Computed values

- Pt₃TcPu₂Si₄ (P4̄m2): DFT-r2SCAN states at Fermi level with spin-orbit coupling 0.74 per eV per atom
- La3Co4Sn13 (Pm-3n): DFT-r2SCAN states at Fermi level with spin-orbit coupling 0.34 per eV per atom